Calculated properties

[DFT (PBEsol)] single Ru adatom on Cu(111) with Pb in a quarter of its top layer (remark: not checked against measurements; the adatom is metastable, as it's lower once it enters or rearranges the surface; functionals disagree on its spin; the added element's arrangement is assumed): lowest hopping diffusion barrier = 0.881 eV, activation energy for adatom exchange with a surface atom = 1.182 eV
[DFT (PBEsol)] a single Rh adatom on Rh(111) with Co in a quarter of its top layer (remark: not checked against measurements; the program warned about an electronic state; the added element's arrangement is assumed): lowest hopping diffusion barrier = 0.460 eV
[RPBE] single Mo atom adsorbed on a pseudomorphic Pt bilayer on Ru(0001) (remark: not checked against measurements; the adatom is metastable, as it's lower once it enters or rearranges the surface; functionals disagree on its spin; the added element's arrangement is assumed): lowest hopping diffusion barrier = 0.135 eV
[RPBE] a single Bi adatom on bare θ-TaN(0001), ending in Ta (remark: the same calculation in r2SCAN+rVV10 missed its lab check on barriers): lowest hopping diffusion barrier = 0.401 eV
[r2SCAN+rVV10] single Ru adatom on Ta(110) with In in a quarter of its top layer (remark: not checked against measurements; the added element's arrangement is assumed): lowest hopping diffusion barrier = 1.892 eV, activation energy for adatom exchange with a surface atom = 1.553 eV
[DFT (PBEsol)] a single Co adatom on Ir(100) (remark: the same calculation in r2SCAN+rVV10 missed its lab check on barriers): lowest hopping diffusion barrier = 0.987 eV, activation energy for adatom exchange with a surface atom = 1.367 eV
[RPBE] a single Cl adatom on W(110) (remark: the same calculation in r2SCAN+rVV10 missed its lab check on barriers): lowest hopping diffusion barrier = 0.127 eV
[r2SCAN+rVV10] single Ru adatom on Co(0001) with Zn in a quarter of its top layer (remark: not checked against measurements; the added element's arrangement is assumed): lowest hopping diffusion barrier = 0.837 eV, activation energy for adatom exchange with a surface atom = 1.451 eV
[RPBE] a single Mo adatom on Pt(100) (remark: the same calculation in r2SCAN+rVV10 missed its lab check on barriers; the adatom is metastable, as it's lower once it enters or rearranges the surface): lowest hopping diffusion barrier = 1.686 eV, activation energy for adatom exchange with a surface atom = 0.003 eV
[RPBE] lone Zr ad-atom on Ni(111) (remark: the same calculation in r2SCAN+rVV10 missed its lab check on barriers): lowest hopping diffusion barrier = 0.111 eV
[rev-vdW-DF2] lone Ti ad-atom directly on TiC(100), with no layer in between (remark: the same calculation in r2SCAN+rVV10 missed its lab check on barriers): lowest hopping diffusion barrier = 0.453 eV
[r2SCAN+rVV10] one silver atom adsorbed on the bare (001) face of β-phase Mo2N (remark: this method missed its lab check on barriers; the slab's magnetism may be an artefact): lowest hopping diffusion barrier = 0.787 eV, surface migration energy by the hopping mechanism, second easiest direction = 0.890 eV
[r2SCAN+rVV10] lone molybdenum adatom on monolayer WSe2 (remark: this method missed its lab check on barriers): lowest hopping diffusion barrier = 0.066 eV
[RPBE] lone Cu ad-atom directly on NiAl(110), with no layer in between (remark: the same calculation in r2SCAN+rVV10 missed its lab check on barriers): lowest hopping diffusion barrier = 0.321 eV
[DFT (PBEsol)] single Cu adatom on clean Si(100)-p(2×2) with buckled dimers (remark: the same calculation in r2SCAN+rVV10 missed its lab check on barriers; the search for paths was incomplete; the adatom is metastable, as it's lower once it enters or rearranges the surface; it may sink or react before it hops): lowest hopping diffusion barrier = 0.622 eV, surface migration energy by the hopping mechanism, second easiest direction = 0.689 eV
[rev-vdW-DF2] a single Ru adatom on bare WC(0001), ending in W (remark: the same calculation in r2SCAN+rVV10 missed its lab check on barriers): lowest hopping diffusion barrier = 0.673 eV